amorphous Al2O3 film surface with an areal OH density of 7.2/nm², reaction MoF6 → MoF5* + F* at a full inhibitor layer of (dimethylamino)trimethylsilane (bound by SiMe3(NMe2) + H* → SiC3H9* + C2H7N; 2.7 per nm²), 1.11 nm² cell | r²SCAN+rVV10 (remark: one patch of a glass that a learned potential made; the slab has a lower form) | transition-state Mo–O distance (reacting atoms): 1.86 Å | transition-state F–Al distance (reacting atoms): 1.77 Å | transition-state Mo–F distance (reacting atoms): 3.04 Å | transition-state O–Al distance (reacting atoms): 2.04 Å
amorphous Si3N4 with 4.3×10¹⁴ cm⁻² NH2 and 4.3×10¹⁴ cm⁻² NH, reaction [C2H3O2]* + Mo(cht)(CO)3 → [C2H3O2]Mo(cht)(CO)2* + CO (Mo(cht)(CO)3 = tricarbonyl(cycloheptatriene)molybdenum) at a full inhibitor layer of acetic acid (bound by AcOH + NH2* → C2H3O2* + NH3; 4.3 per nm²), less one molecule per cell,, 1.16 nm² cell | r²SCAN+rVV10 (remark: an unconfirmed saddle; one patch of a glass that a learned potential made; the slab has a lower form) | transition-state Mo–O distance (reacting atoms): 2.38 Å | transition-state Mo–C distance (reacting atoms): 2.79 Å